Calculated properties

According to HISS, a Ti_Hf center in hafnon (HfSiO₄) (net spin 0 μB at charge 0 and 1 μB at charge -1) (remark: this method missed its lab check) has an acceptor ionization energy (0/-) of 3.91 eV and a (0/-) CTL below the CBM of 4.29 eV. At the HISS level, a Wᵢ center in m-HfO₂ (net spin 1 μB at charge +3 and 0 μB at charge +2) (remark: this method missed its lab check) shows a (3+/2+) CTL above the VBM of 3.84 eV and a (3+/2+) CTL below the CBM of 2.73 eV. According to DFT-HSE06, Al on Si's site next to Au on Si's site in diamond cubic Si (Fd-3m) (in its lowest form at each charge) (remark: the spin is unsure) has an acceptor ionization energy (0/-) of 0.59 eV, a pressure coefficient of ε(0/-1) − E_V of -5 meV/GPa and a pressure coefficient of E_C − ε(0/-1) of -12 meV/GPa. According to r²SCAN with HSE06 band edges, a Sn_S center in Zn₄SeS₃ (P4̄3m) (an ordered alloy) (remark: a charge may not be stable; the host's gap may be too narrow) has a (-/2-) CTL above the VBM of 2.79 eV and a (-/2-) CTL below the CBM of 0.24 eV. According to DFT-r2SCAN, Ca on Al's site next to Li on Al's site in wurtzite AlN (P63mc) (in its lowest form at each charge) (remark: the pair may not be bound; its two charges lie on unlike sites or axes; not checked against measurements) has a (2-/3-) CTL above the VBM of 2.15 eV, a pressure coefficient of ε(-2/-3) − E_V of 6 meV/GPa and a pressure coefficient of E_C − ε(-2/-3) of 36 meV/GPa. According to DFT-HSE06, Ca on Al's site in α-AlF3 (R-3c) (remark: the carriers may be the host's own; a charge may not be stable; the host's gap may be too narrow; not checked against measurements) has a (+/0) CTL above the VBM of 0.79 eV and a donor ionization energy (+/0) of 9.76 eV. According to DFT-r2SCAN, S_O–Oᵢ in α-quartz SiO₂ (in its lowest form at each charge) (remark: not checked against measurements) has a (0/2-) CTL above the VBM of 4.30 eV, a pressure coefficient of ε(0/-2) − E_V of 47 meV/GPa and a pressure coefficient of E_C − ε(0/-2) of 46 meV/GPa. According to DD-r²SCAN, Ti on Ga's site next to interstitial H in β-Ga2O3 (C2/m) (on the Ga site with 6 O neighbours at a mean 2.00 Å, net spin 0 μB at charge +2 and 1 μB at charge +1, in a metastable form at charge +1) (remark: the pair isn't bound at some charges) has a (2+/+) CTL above the VBM of 3.65 eV and a (2+/+) CTL below the CBM of 1.89 eV.